Simulation summary

Formula	Space group	Method	Remark	Magnetic moment per atom [μB per atom]
LiRuBi2O6	#146	LDA	not the ground state	0.12
Rb2MnCl4Br2	#139	rSCAN	-	0.33